First-principles data

The (110) surface of TiMg [Pm-3m] (14.1 Å film) was studied in DFT (PBE), where its density of states within about 0.2 eV of the Fermi level equals 1.362 states/eV per atom. Within HSE06 hybrid DFT, a neutral Te monovacancy (site 2 of 6) in a sheet of Bi1 Sb2 Sc1 Te6 (20-site supercell) (remark: doubtful) is found to have an electron affinity of 4.7 eV. A sheet of TaSnS2Se2 [P2/m] (2 layers) was studied in DFT-LDA, where its density of states within about 0.2 eV of the Fermi level equals 0.389 states/eV per atom. The (11-20) facet of ordered In0.6Ga0.4As [No. 8] (8.4 Å thin film) was studied in WC, where its electron affinity equals 3.9 eV. A neutral In monovacancy in In1 O3 Sc1 [No. 194] (30-site supercell) was studied in DFT (PBE), where its net spin moment of the cell equals 3 μB and its largest spin moment on one atom equals 0.264 μB. Within HSE06@PBE, the (0001) facet of rhombohedral In2O3 (4.8 Å thin film) is found to have a calculated smallest direct gap of 2.748 eV. When bulk In2O3 (cubic, Ia-3) is measured, the band gap is 2.8 eV (direct). Within DFT (PBE), the (100) facet of Co6 Ir1 [No. 12] (4.1 Å thin film) is found to have a density of states within about 0.2 eV of the Fermi level of 1.004 states/eV per atom, a spin polarisation near the Fermi level of -58.02 % and a largest spin moment on one atom of 1.810 μB. Within DFT (PBE), a thin (11-20)-oriented layer of C1 S1 Ta2 (film thickness ~8 Å, plane indexed on the ordered lattice, Si replacing the outermost C atoms) is found to have a density of states within about 0.2 eV of the Fermi level of 0.522 states/eV per atom. Al replacing Ge in a sheet of Ge1 Se1 (+0.75% in-plane biaxial strain, 1 in 16 substituted) was studied in DFT-LDA, where its substitution energy equals -0.5 eV. Within DFT-LDA, As1 B4 In4 N4 P3 [No. 156] is found to have a calculated band gap of 0.0 eV. Within revPBE, a neutral Au-on-Na antisite in Au2 Na1 [No. 141] (biaxially strained by -0.5% in the (001) plane, supercell of 24 atoms, sodium-rich) is found to have a defect formation energy of 1.7 eV. Sc2GaN3 [Cmc21] was studied in DFT (PBEsol), where its density equals 4.473 g/cm³, its mean distance to the nearest neighbour equals 2.003 Å, its lattice constant a equals 10.73 Å, its lattice constant b equals 6.193 Å, its lattice constant c equals 4.505 Å and its mean distance from Ga to its 4 nearest neighbours equals 2.002 Å. Within DFT (PBEsol), the (110) facet of α-CuInSe2 (10.2 Å thin film) is found to have an electron affinity of 4.5 eV. When CuInSe2 (chalcopyrite, I-42d) is measured, the electron affinity is 4.58 eV (300 K). Within revTPSS, Ta3Al3C5 [Cm] (remark: doubtful: it includes the strain energy of another functional's geometry) is found to have an energy of formation of -0.2 eV/atom. Within r2SCAN meta-GGA, Pb2ZrTiO6 [P4mm] is found to have a lattice constant a of 5.658 Å, a lattice constant c of 4.301 Å, a density of 7.833 g/cm³, a mean distance to the nearest neighbour of 2.043 Å and a mean distance from Pb to its 4 nearest neighbours of 2.527 Å. A thin (111)-oriented layer of Co1 Si2 (around 12 angstroms thick, outermost silicon swapped out for copper) was studied in revPBE (remark: doubtful), where its density of states within about 0.2 eV of the Fermi level equals 0.457 states/eV per atom. Br replacing Te in ordered Hg0.5Zn0.5Se0.5Te0.5 [No. 156] (1-in-9 replacement) was studied in r2SCAN+rVV10 (remark: doubtful: it includes the strain energy of another functional's geometry), where its substitution energy equals -0.4 eV. Mg1 Pb1 [No. 51] was studied in DFT (PBE) (remark: doubtful: the k-mesh, or the interpolation on it, may be too coarse), where its density of states within about 0.2 eV of the Fermi level equals 0.412 states/eV per atom. Within MACE-MPA-0 (machine-learned potential), the (0001) surface of hexagonal Na3P [P63/mmc] (4.4 Å film) is found to have a surface energy of 0.3 J/m2. The (11-20) facet of Be1 O2 Zn1 [No. 156] (8.9 Å thin film) was studied in DFT (PBE), where its ionization energy equals 6.0 eV. A two-dimensional crystal of As2 Cl2 Sc1 V1 [No. 6] (1L) was studied in PBE+D3(BJ), where its cleavage energy equals 0.4 J/m2. Within r2SCAN meta-GGA, I replacing S (next to 1 Pt and 2 Zr) in a sheet of Pt1 S2 Se2 Zr1 (8.33% I-doped) (remark: doubtful) is found to have an ionization energy of 5.8 eV. Within PET-OMat-S (machine-learned potential), the (11-20) facet of Au1 Na1 Te1 [No. 194] (4.7 Å thin film) is found to have a surface energy of 0.1 J/m2. Na replacing Ca in ordered Sr0.5Ca0.5TiO3 [No. 121] (1-in-4 replacement) was studied in r2SCAN meta-GGA (remark: doubtful), where its net spin moment of the cell equals 0.328 μB and its largest spin moment on one atom equals 0.024 μB.